Simulation summary

| compound | symmetry | theory | remark | final-state energy EFS for H₂ dissociation (adjacent fragments, RPBE) [eV] |
|---|---|---|---|---|
| (111) AlZnCu₆ surface | Fm3̄m, #225 | RPBE | on the Cu3Zn side of (111), nearest to Cu and Zn | 0.40 |